{"formula": "In2SbBi", "sg": "I-42d", "xc": "HSE06 hybrid DFT", "cell volume per atom [Å³/atom]": 36.7}
{"formula": "Rb2ScInBr6", "sg": "R-3", "xc": "optPBE-vdW", "remark": "doubtful", "effective mass of electrons [m_0]": 1.59}
{"formula": "HfTi2", "sg": "P6/mmm", "case": "lattice fixed to that of HfZr2", "xc": "DFT (PBEsol)", "basal-plane ρλ [10⁻¹⁶ Ω m²]": 20.17, "ρ_0λ along c [10⁻¹⁶ Ω m²]": 25.66}
{"formula": "Co2FeAl", "sg": "Fm-3m", "xc": "r2SCAN meta-GGA", "cell volume per atom [Å³/atom]": 11.3}